compound & space group & method & net magnetic moment [μB/atom] \\
\hline
Li₄FeSb₂ & P4₁22, #91 & r2SCAN meta-GGA & 0.0 \\